First-principles data

formula, space group, functional, result
UOIBr, No. 7, r²SCAN+rVV10, magnitude of the U spin magnetic moment with spin-orbit coupling 1.47 Bohr magnetons; total spin magnetization with SOC 1.88 μB per formula unit
CaY2ScCo, No. 123, DFT-r2SCAN, orbital-resolved DOS at EF for Ca 3d (eV⁻¹ per Ca atom) 0.64; orbital-resolved DOS at EF for Y 4d (eV⁻¹ per Y atom) 0.99; orbital-resolved DOS at EF for Sc 3d (eV⁻¹ per Sc atom) 1.15; orbital-resolved DOS at EF for Co 3d (eV⁻¹ per Co atom) 0.35
KTlUCl6, No. 163, r²SCAN+U shifted to the HSE06 gap, energy at which direct absorption first reaches 1 per micrometre 3.25 eV; calculated absorption edge offset above Eg 0.07 eV; energy at which direct absorption first reaches 10 per micrometre 4.53 eV; direct absorption coefficient at 589 nm 0.00 per μm; ideal solar cell efficiency for a 0.5 μm thick absorber with direct absorption only 0.7 %
BaLaPd10, Pmmm, DFT-r2SCAN, ρλ along the worst axis 21.3 ×10⁻¹⁶ Ω m²
Gd4PtCd, F-43m, DFT-r2SCAN, total spin magnetization with SOC 3.80 μB per formula unit
Fe2Ni, No. 63, DFT-r2SCAN, E_f -0.02 eV atom⁻¹
Ba2Ni(BO3)2, C2/m, r²SCAN+U, modulus of rigidity 29.0 GPa; E 79.3 GPa; ν 0.37; ρ 5.50 g/cm³; hydrostatic bulk modulus 84.2 GPa; universal elastic anisotropy index 9.6
RbNp2Br7, No. 65, r²SCAN+rVV10, energy above the convex hull 70 meV atom⁻¹; E_coh 4.01 eV atom⁻¹; ρ 5.14 g/cm³; formation energy with SOC -1.860 eV atom⁻¹